GGA-PBEsol gives the fcc Co(110) surface (3.7 Å film) a surface energy of 2.90 J/m2. In experiments on Co (Fm-3m), the mean surface energy is 2.282 J/m² (high temperature, near melting point).

WC gives the (010) surface of Al5P2As2Sb in Cm (8.0 Å film) (remark: doubtful: it includes the strain energy of another functional's geometry) a surface energy of 0.81 J/m2.

r2SCAN+rVV10 gives the monoclinic tantalum oxide TaO2(001) surface in P21/c (5.1 Å film) a surface energy of 1.31 J/m2.

r²SCAN gives the rhombohedral yttrium carbide Y3C2(11-20) surface in R-3m (5.4 Å film) a surface energy of 1.60 J/m2.

PET-OMat-S (machine-learned potential) gives the (100) surface of Nb8Co in I4/mmm (9.6 Å film) a surface energy of 2.37 J/m2.

BEEF-vdW predicts that the (110) facet of tetragonal Ta2Ru intermetallic in P4/mmm (4.5 Å film) has a surface energy of 2.53 J/m2.

LDA predicts that the (100) surface of FeRhPd in P4/nmm (5.4 Å film) (remark: doubtful: it includes the strain energy of another functional's geometry) has a surface energy of 2.76 J/m2.

EAM (force field) gives the (110) facet of tetragonal AgAl3 intermetallic in P4/nmm (6.1 Å film) a surface energy of 0.97 J/m2.

optPBE-vdW predicts that the (110) surface of Pd8Zn2Sb in C2/m (11.6 Å film) (remark: doubtful: it includes the strain energy of another functional's geometry) has a surface energy of 1.48 J/m2.

SevenNet-0 (machine-learned potential) gives the monoclinic barium gallium tin arsenide Ba2GaSnAs(100) surface in P21/m (22.6 Å film) a surface energy of 0.22 J/m2.

r²SCAN gives the L21 GaNi2Ta(110) surface (4.2 Å film) a surface energy of 2.04 J/m2.

r2SCAN+SOC gives the trigonal cesium bismuth fluoride Cs2BiF6(10-10) surface in P-3m1 (22.4 Å film) (remark: doubtful: it includes the strain energy of another functional's geometry) a surface energy of 0.17 J/m2.